Computed values

* α-cristobalite SiO2 [P41212]: PBE E − E(C2) -38.19 meV atom⁻¹